compound & symmetry & case & functional & remark & isotropic ²⁹Si hyperfine coupling a [MHz] & axial ²⁹Si hyperfine coupling b (A∥ = a + 2b) [MHz] \\
\hline
elemental silicon & - & $\mathrm{Y_{Si}}$, charge 0, spin 1/2, about C1 symmetry, nucleus: Si with 4 Si at 2.36 to 2.37 Å, 3.07 Å from the atom with the most spin, mean of 2 alike & r²SCAN on HSE06 geometries & sensitive to the k-mesh; the isotropic part lacks core polarization & -31.5 & -1.57 \\
4H-carborundum & P6$_3$mc & $\mathrm{N_{C}}$–$\mathrm{V_{Si}}$, 4H polytype, charge 0, spin 3/2, on the hexagonal site of C and the quasi-cubic site of Si, about Cs symmetry, nucleus: Si with 4 C at 1.84 to 1.89 Å, 1.84 Å from the atom with the most spin, mean of 2 alike & DD-PBE0 on HSE06 geometries & a state with opposed spins is lower; not HSE06's ground state; the isotropic part lacks core polarization & 10.6 & 0.10 \\